Computed values

With LDA, we obtain for monoclinic ordered Hf1.5Zr0.5Ni3 [Cm] a density of states within about 0.4 eV of the Fermi level of 0.957 states/eV per atom. With rev-vdW-DF2, we obtain for an Ag substitutional on Rh (Ag_Rh) in tetragonal Co2RhNb2 [P4/mbm] (1-in-6 replacement) a density of states within about 0.4 eV of the Fermi level of 0.803 states/eV per atom. Calculations on a Si substitutional on Ga (Si_Ga) in theta-Ga2Cu (doped with 25% silicon) with PBEsol yield a density of states within about 0.4 eV of the Fermi level of 0.265 states/eV per atom. Calculations on an As substitutional on Se (As_Se) in trigonal CoSe [P-3m1] (1-in-18 replacement) with LDA yield a density of states within about 0.4 eV of the Fermi level of 0.946 states/eV per atom. Calculations on hexagonal Al3AgTa2 [P6_3/mmc] with HSE06 yield a density of states within about 0.4 eV of the Fermi level of 0.186 states/eV per atom. With PBEsol, we obtain for tetragonal Ga2PtIrBa [P4/nmm] a density of states within about 0.4 eV of the Fermi level of 0.453 states/eV per atom. With r2SCAN+D3(BJ), we obtain for P substituting for N in YZr4N4 [I4/m] (1 in 16) a density of states within about 0.4 eV of the Fermi level of 0.336 states/eV per atom. Calculations on a Rh substitutional on Ir (Rh_Ir) in monoclinic IrLa2Ca2 [P2/m] (1-in-6 replacement) with r2SCAN yield a density of states within about 0.4 eV of the Fermi level of 0.894 states/eV per atom. Calculations on neutral Au on the Ni site (Au_Ni) in tetragonal Cu2Au4Ni [I4/mmm] (28-atom host supercell) with HSE06 yield a density of states within about 0.4 eV of the Fermi level of 0.268 states/eV per atom. With HISS, we obtain for a neutral Sn-site vacancy (V_Sn) (site 6 of 6) in monoclinic ordered Cd0.5Zn0.5Sn3O4 [Pm] (32-atom host supercell) a density of states within about 0.4 eV of the Fermi level of 0.099 states/eV per atom. Calculations on a neutral Zr-site vacancy (V_Zr) in rhombohedral ZrHf5N6 [R32] (48-atom host supercell) with vdW-DF2 yield a density of states within about 0.4 eV of the Fermi level of 0.258 states/eV per atom. Calculations on L12 Cu3Pt with r2SCAN yield a density of states within about 0.4 eV of the Fermi level of 0.456 states/eV per atom. Calculations on a neutral La-site vacancy (V_La) in orthorhombic Zn5Co2La [Immm] (32-atom host supercell) with r2SCAN+rVV10 yield a density of states within about 0.4 eV of the Fermi level of 0.639 states/eV per atom. Calculations on a neutral Ru vacancy (site 4 of 4) in Nb3Ru7Ir2 [P-4m2] (48-atom cell) with HSE12s yield a density of states within about 0.4 eV of the Fermi level of 0.790 states/eV per atom. With HSE06, we obtain for a Sb substitutional on Nb (Sb_Nb) in C15 Co2Nb (1-in-8 replacement) a density of states within about 0.4 eV of the Fermi level of 0.767 states/eV per atom. With MS0, we obtain for monoclinic Sn6Ti3S6P2Se10 [Cm] (intermediate defect pair) a density of states within about 0.4 eV of the Fermi level of 0.351 states/eV per atom. With LDA, we obtain for cubic V6GeSb [Pm-3] a density of states within about 0.4 eV of the Fermi level of 1.203 states/eV per atom. With r2SCAN, we obtain for Sc5TiAs6 [C2/m] a density of states within about 0.4 eV of the Fermi level of 0.299 states/eV per atom. Calculations on a neutral O-site vacancy (V_O) (site 3 of 4) in orthorhombic ordered HfTa0.5Nb0.5O4 [Cmm2] (24-atom host supercell) with SCAN+rVV10 (remark: doubtful: the average over energy may be far from the value at the Fermi level itself, and can even change the other way) yield a density of states within about 0.4 eV of the Fermi level of 0.311 states/eV per atom. With r2SCAN, we obtain for Ti6FeCo3Zn2 [I4mm] (remark: doubtful) a density of states within about 0.4 eV of the Fermi level of 0.630 states/eV per atom, a spin polarisation near the Fermi level of 42.68 % and a largest spin moment on one atom of 1.586 μB. Calculations on a neutral Ta vacancy (site 1 of 4) in Ta15Ru [Pm-3m] (32-atom cell) with r2SCAN yield a density of states within about 0.4 eV of the Fermi level of 1.051 states/eV per atom. With r2SCAN+rVV10, we obtain for neutral Ga on the In site (Ga_In) in tetragonal ordered Ni3In0.5Ga0.5 [P4/mmm] (32-atom host supercell) a density of states within about 0.4 eV of the Fermi level of 0.696 states/eV per atom, a spin polarisation near the Fermi level of -50.70 %, a net spin moment of the cell of 7.446 μB and a largest spin moment on one atom of 0.440 μB. With HSE06, we obtain for a Bi substitutional on Hf (Bi_Hf) in rhombohedral MoNb4HfN6 [R3] (1-in-4 replacement) a density of states within about 0.4 eV of the Fermi level of 0.144 states/eV per atom. With PBEsol, we obtain for an In substitutional on Nb (In_Nb) in L10 IrNb (1-in-16 replacement) a density of states within about 0.4 eV of the Fermi level of 0.782 states/eV per atom.